Calculations on IrSbS (Pmn21) with HSE06 yield a calculated band gap of 1.2 eV.
With r2SCAN, we obtain for RhAsO4 (Cmcm) a density of 5.87 g/cm³, an energy above competing phases of 26 meV/atom and a cohesive energy of 4.37 eV/atom.
Calculations on NaMo3S3 (Imma) with r2SCAN+rVV10 yield a volume of 21 Å³ per atom.
Calculations on Th3OsGa2Al3 (P-62m) with phonons alone in r2SCAN, at 300 K yield a mean free path of electrons at 300 K in r2SCAN of 5.6 nm.
Calculations on NaSbBr2F4 (P42/m) with r2SCAN yield a magnetic moment of 0.0 μB per atom.
With r2SCAN, we obtain for YbIn3 (Pm-3m) a phonon-limited resistivity at 300 K along the best direction in r2SCAN of 9.91 μΩ cm, a ratio of the highest to the lowest resistivity by direction in r2SCAN of 1, a phonon-limited resistivity at 77 K by Ziman's formula in r2SCAN of 2.10 μΩ cm, a rise of the phonon-limited resistivity with temperature at 300 K in r2SCAN of 0.343 % per K, a Drude lifetime of the electrons at 300 K of 17.5 fs and a plasma energy in r2SCAN of 5.31 eV.
Calculations on Rb4BeP2 (R-3m) with r2SCAN+rVV10, Reuss's bound at 300 K yield a Reuss bulk modulus at 300 K by r2SCAN with dispersion forces of 16 GPa.
With HSE06, we obtain for NaCaSb (Pnma) a calculated band gap of 1.7 eV.
Calculations on LaSnSbO6 (P312) with r2SCAN yield an electron effective mass of 0.48 electron masses.
Calculations on Ti(SCN)2Cl2 (P2/c) with r2SCAN+D4 yield a volume of 23 Å³ per atom.
With r2SCAN, we obtain for RbLiHfTe3 (Cmcm) (remark: without LO-TO splitting) a highest zone-center phonon of 386 cm⁻¹.
With PBEsol, we obtain for SrSb2Te (P4/mmm) a formation energy of -0.5 eV per atom.